{"compound": "monoclinic hafnium dioxide", "space_group": "P21/c", "system": "Al at the Hf position (AlHf), charge +1, spin 1, about C1 symmetry, nucleus: O with 3 Hf at 2.05 to 2.15 Å, 4.65 Å from the atom with the most spin", "method": "r2SCAN on HSE06 geometries", "remark": "a lower, rearranged state exists; the sign means little, as η is near 1", "quadrupole coupling eQVzz/h of ¹⁷O [MHz]": -1.09}
{"compound": "ordered Hf0.5Zr0.5O2", "space_group": "Pc", "system": "Al at the Zr position (AlZr), polar orthorhombic phase, Hf and Zr in alternate (001) planes, charge 0, spin 1/2, about C1 symmetry, nucleus: O with 1 Al at 1.97 Å, 1 Hf at 2.35 Å and 1 Zr at 2.47 Å, with the most spin", "method": "r2SCAN on HSE06 geometries", "remark": "a lower, rearranged state exists", "quadrupole coupling eQVzz/h of ¹⁷O [MHz]": -11.9, "net spin on the atom (in its Voronoi cell) [electrons]": 0.751}
{"compound": "alpha-quartz silicon(IV) oxide", "space_group": "P3221", "system": "Au interstitial (Au_i), charge 0, spin 1/2, about C1 symmetry, nucleus: O with 2 Si at 1.62 to 1.63 Å, 3.07 Å from the atom with the most spin", "method": "r2SCAN on HSE06 geometries", "remark": "this charge is never the stable one", "quadrupole coupling eQVzz/h of ¹⁷O [MHz]": -5.23, "net spin on the atom (in its Voronoi cell) [electrons]": 0.017}
{"compound": "monoclinic ZrO2", "space_group": "P21/c", "system": "Al on Zr's site, charge 0, spin 1/2, about C1 symmetry, nucleus: O with 3 Zr at 2.05 to 2.20 Å, 2.77 Å from the atom with the most spin", "method": "PBEsol on HSE06 geometries", "remark": "a lower, rearranged state exists; the sign means little, as η is near 1", "quadrupole coupling eQVzz/h of ¹⁷O [MHz]": 0.96}
{"compound": "alpha-aluminium oxide", "space_group": "R-3c", "system": "Sb at the Al position (SbAl), charge -3, spin 1/2, about C1 symmetry, nucleus: O with 4 Al at 1.82 to 2.00 Å, 3.0 Å from the atom with the most spin", "method": "r2SCAN on HSE06 geometries", "remark": "this charge is never the stable one", "quadrupole coupling eQVzz/h of ¹⁷O [MHz]": 2.15, "net spin on the atom (in its Voronoi cell) [electrons]": 0.085}
{"compound": "tetragonal SrTiO3", "space_group": "I4/mcm", "system": "vacancy of Ti, charge -1, spin 1/2, about C1 symmetry, nucleus: O with 1 O at 1.32 Å, 1 Ti at 2.39 Å and 4 Sr at 2.74 to 2.84 Å, 1.32 Å from the atom with the most spin", "method": "HSE06 hybrid DFT", "remark": "this charge is never the stable one; the state is in doubt; some of the distortion may be the host's own; the sign means little, as η is near 1", "quadrupole coupling eQVzz/h of ¹⁷O [MHz]": 14.7, "field-gradient asymmetry η": 0.95}
{"compound": "zinc monoxide", "system": "As at the O position (AsO), charge +1, spin 1, about C1 symmetry, nucleus: O with 4 Zn at 1.92 to 1.99 Å, 3.34 Å from the atom with the most spin", "method": "r2SCAN on HSE06 geometries", "quadrupole coupling eQVzz/h of ¹⁷O [MHz]": -0.84, "net spin on the atom (in its Voronoi cell) [electrons]": 0.063}
{"compound": "bixbyite In2O3", "space_group": "Ia-3", "system": "Si on In's site next to interstitial O, charge +2, spin 1/2, on the In site with 6 O at a mean 2.19 Å, about C1 symmetry, nucleus: O with 1 Si at 1.77 Å and 2 In at 2.21 to 2.25 Å, 2.36 Å from the atom with the most spin", "method": "r2SCAN on HSE06 geometries", "remark": "the sign means little, as η is near 1", "quadrupole coupling eQVzz/h of ¹⁷O [MHz]": -2.88}